Compound & Space group & System & Functional & Remark & Result \\
\hline
surface decomposition of AlBr2* to AlBr* + Br* on the Al termination of Al3Ta(110) & - & - & rev-vdW-DF2 & this method missed its lab check & forward barrier E_a,fwd, referenced to the adsorbed reactant 0.62 eV \\
the aqueous cleavage of the Ge-Si bond of GeH2(OH)-SiH3 (a cluster model of SiGe) by water & - & 3 further explicit waters, in pure water, direct path with no adduct & PBE0-D3(BJ)/SMD//B3LYP-D4 & this method missed its lab check; in ωB97M-V/SMD it lies below a neighboring minimum, so is no barrier from that side & Gibbs free energy change from the isolated reactants to the second transition state (involving 2 H transfers) at 25 °C 136.8 kJ mol⁻¹ \\
the gas-phase dissociative ionization e⁻ + SiCl3Br → SiCl2Br⁺ + Cl + 2 e⁻ & - & - & CCSD(T)//ωB97X-D3(BJ) & not checked against measurements & thermodynamic threshold energy at 0 K 12.36 eV \\
solid Al2(C5H8N3)2(Me)4 (C5H8N3 has SMILES C1CN2CC[N-]C2=N1) & - & molecular crystal, space group P-1, 2 formula units per primitive cell, an ordered model of a disordered crystal & rev-vdW-DF2 & - & average Al-N bond distance 1.926 angstrom; average Al-C bond distance 1.989 angstrom; nearest C–H distance between neighboring molecules 2.51 angstrom; nearest N–H distance between neighboring molecules 2.57 angstrom; closest approach of hydrogen atoms in different molecules 2.17 angstrom; nearest Al–C distance between neighboring molecules 4.09 angstrom \\
the reaction BHN(C(CH3)(NCH3))(CH3)* → Me-amd* + BH* on Ni(111) & - & Me-amd: N,N'-dimethylacetamidinate & rev-vdW-DF2 & this method missed its lab check & forward barrier E_a,fwd, referenced to the adsorbed reactant 0.87 eV \\
electron-impact ion-pair formation from gas-phase MoOF3 giving MoF3⁺ and O⁻ & - & - & ωB97M-V//ωB97X-D3(BJ) & not checked against measurements & thermodynamic threshold energy at 0 K 13.87 eV \\
polar orthorhombic (space group No. 29) HfO2 co-substituted with La (12.5% of cation sites) and Ti (6.25% of cation sites) plus compensating O-site vacancies (3.12% of O sites) & - & stress-free, one quasi-random Hf26La4Ti2O62 cell & r2SCAN+rVV10 & the polar phase is strongly distorted & volume per cation 34.47 Å3; mean polar off-site displacement of the anion sublattice from fluorite 0.178 angstrom \\
non-crystalline In2O3 & - & O atom (of a hydroxyl; neighbours In at 2.24 Å (which has 6 O), In at 2.27 Å (6 O); H at 0.985 Å; 0.99 Å from the defect) at interstitial H (charge -1; as a hydroxyl; nearest metals In at 2.6 Å, In at 2.7 Å, In at 3.0 Å, In at 3.1 Å and In at 3.2 Å) & HSE06 ΔSCF on r2SCAN geometries & a learned potential made the glass; it may ionize in a larger cell; metals trap two of the electrons, and in HSE06 such forms are almost never as stable as charge +1; includes a lasting rearrangement of the glass; without the cell's charged background, about 0.2 eV higher per unit of positive charge & ΔE_B(O 1s) with respect to the pristine-film O average 1.33 eV \\
the gas-phase dissociation SiFI2⁺ → SiFI + I⁺ & - & - & ωB97M-V//ωB97X-D3(BJ) & not checked against measurements & energy of dissociation at 0 K 4.00 eV \\
Si(111):H with one H on every top-layer Si atom, plus 3.5 adsorbed H per nm² & - & 1.15 nm² cell & r2SCAN+rVV10 & a rebuilt layer, which a real surface needn't reach; from a provisional projection & initial-state average ICOHP of the back bonds to Si left unbroken, for surface Si that gains 1 added H neighbors -5.54 eV; final-state average ICOHP of the unbroken back bonds to Si of surface Si atoms having 1 added H neighbors -5.63 eV \\
monolayer MoS2 with 1.4 H per nm² adsorbed & - & removal of one surface atom as SH(g), 1.40 nm² cell & r2SCAN+rVV10 & not checked against measurements; an upper bound & energy cost of removal at the easiest site found, with any ligands abstracted from the surface 2.78 eV \\
monoclinic (P21/c) ZrO2 with La on 3.12% of the cation sites and Nb on 3.12% of the cation sites & - & stress-free, one quasi-random Zr30LaNbO64 cell & DFT (LDA) & not checked against measurements & average ion-clamped dielectric constant ε_∞ 5.36 \\
gas-phase reaction Sn(OMe)4 + HF → SnF(OMe)3 + MeOH & - & - & transition-state theory on CCSD(T)//PBE0-D3(BJ) & not checked against measurements; the saddle lies below the separated products; the reactants first form a complex; the barrier from the reactants' complex may be much higher & log10 of the pseudo-first-order rate coefficient (s⁻¹) at 200 °C under 100 Pa of the co-reactant 5.7; log10 of the pseudo-first-order rate coefficient (s⁻¹) at 300 °C under 100 Pa of the co-reactant 5.2; log10 of the pseudo-first-order rate coefficient (s⁻¹) at 400 °C under 100 Pa of the co-reactant 4.8 \\
one H2O molecule on free-standing monolayer h-BN with a divacancy & - & - & HSE06-D3(BJ) on r2SCAN+rVV10 geometries & r2SCAN+rVV10 missed its lab check on the few such cases measured; the molecule can also react with the sheet & adsorption energy E_ads in the physisorbed state (negative when bound) -0.198 eV \\
polar orthorhombic (Pca21) HfO2 with Ba on 3.12% of the cation sites and compensating vacancies on 1.56% of the O sites & - & (001) film at -3% biaxial strain, one quasi-random Hf31BaO63 cell, uniform polarization reversal through the tetragonal structure & DFT-r2SCAN & not checked against measurements & switching barrier E_b 108.9 meV per formula unit; ΔE(reversed − initial), same dopant site occupancy 64.0 meV per formula unit; half the switched polarization along c 55.5 μC/cm2 \\
oxygen segregated at the Cu(111)∥Ru(0001) coincidence interface & - & one solute atom per 0.72 nm², matched at 13:12 surface cells, rotated by 16.1°, Ru strained by -2.7% and -2.7% & RPBE & the same calculation in r2SCAN missed its lab check; an idealized interface, with no sites tried inside the Ru; the conductor would break within itself first & solute-induced change in the work of separation per solute atom in the Rice-Wang model, solute on the Ru side after fracture (negative = embrittling) -2.14 eV \\
β-Ga2O3 & C2/m & As on Ga's site, octahedral Ga site, neutral, averaged over directions & PBEsol (partly with r2SCAN force constants) + T-matrix and Boltzmann transport & the same calculation in r2SCAN missed its lab check & defect concentration for a 10% reduction in lattice thermal conductivity at room temperature 1.1e+20 per cm³ \\
elementary step *AlI → *Al + *I on Mo(110) & - & - & RPBE//rev-vdW-DF2 & - & forward barrier E_a,fwd, referenced to the adsorbed reactant 0.01 eV; E_TS relative to the gas-phase reactant -2.38 eV \\
bare Co(0001) & - & reaction MoO2Cl2 → MoO2Cl* + Cl* at a full inhibitor layer of acetylacetone (enol) (bound by Hacac → C5H7O2* + ½ H2; 2.7 per nm²), 1.47 nm² cell & rev-vdW-DF2//r2SCAN+rVV10 & not checked against measurements & reaction energy before product desorption, relative to the separated reactants -0.46 eV \\
gas-phase electron–CdH2 collision process yielding the CdH⁺ fragment ion, a neutral H atom and 2 free electrons & - & - & ωB97M-V//ωB97X-D3(BJ) & not checked against measurements & thermodynamic threshold energy at 0 K 10.60 eV \\
polar orthorhombic (Pca21) ZrO2 with In on 6.25% of the cation sites and Nb on 6.25% of the cation sites & - & stress-free, one quasi-random Zr28In2Nb2O64 cell, uniform polarization reversal with the polar and spacer layers swapping roles & HSE06 on r2SCAN+rVV10 geometries & another path to the same state is lower & theoretical band-gap energy (at the transition state) 5.15 eV \\
reaction Sc(Me-amd)(Cp)* → Sc(Me-amd)* + (Cp)* on Al/Sc-terminated Al3Sc(111) & - & Me-amd: N,N'-dimethylacetamidinate & rev-vdW-DF2 & DFT didn't follow the whole path & length of the breaking Sc-C bond in the transition state 4.20 angstrom; ν‡ (magnitude of the imaginary frequency, fixed slab) 40 1/cm; q_Bader(ads) at the TS 0.20 e; change in forward activation energy on including zero-point energy -0.02 eV \\
subsurface N migration toward the (100) surface of Cu & - & 1.7 N atoms/nm², from its most stable site up to 2.15 Å deep to that on the surface & rev-vdW-DF2 & - & overall energy barrier without zero-point correction 0.10 eV; ΔZPE‡ -0.03 eV; attempt frequency at 300 °C 8.4e+12 s⁻¹ \\
amorphous indium-gallium oxide (1:1 In:Ga) & - & O atom (bonded to 2 In and 2 Ga; 3.65 Å from the defect) at interstitial H (charge +1; as a hydroxyl; nearest metals In at 2.7 Å, In at 2.7 Å, In at 2.7 Å, Ga at 3.0 Å and In at 3.3 Å) & DFT-r2SCAN & such values missed their lab check; a learned potential made the glass & nuclear quadrupole coupling constant C_Q of ¹⁷O -2.25 MHz; quadrupolar asymmetry 0.89 \\